Task: estimate the RPBE on rescaled PBEsol geometries result for cleavage through a sheet of interstitial H in the (0001) plane of Co (P63/mmc) (19.12 H per nm² or 1 per primitive cell of the plane, neutral cell, cut between atomic planes 1.98 Å apart).
Answer: change in relaxed cleavage energy per hydrogen atom (energy of segregation from the crystal to the cleaved surface, negative means embrittlement) -0.56 eV and relative shift of the relaxed separation work from the pure-crystal value -43.3 %

Task: estimate the HSE06 on r²SCAN geometries result for cleavage through a sheet of interstitial H in the (10-10) plane of AlN (P63mc) (wurtzite structure, 1.62 H per nm² or 1 per 4 primitive cells of the plane, neutral cell, cut between atomic planes 1.79 Å apart, with Al and N outermost on both sides) (remark: not checked against measurements; may depend on the slab's thickness).
Answer: change in relaxed cleavage energy per hydrogen atom (energy of segregation from the crystal to the cleaved surface, negative means embrittlement) -3.19 eV, relative shift of the relaxed separation work from the pure-crystal value -17.7 % and ideal work of separation to form two relaxed surfaces 3.85 J/m²

Task: estimate the RPBE on rescaled r²SCAN geometries result for (110) cleavage through a layer of interstitial H in Cu (Fm-3m) (H areal density 2.77 nm⁻², i.e. 1 per 4 in-plane primitive cells, uncharged cell, interlayer spacing 1.26 Å at the cut).
Answer: change in relaxed cleavage energy per hydrogen atom (energy of segregation from the crystal to the cleaved surface, negative means embrittlement) -0.59 eV and relative shift of the relaxed separation work from the pure-crystal value -9.3 %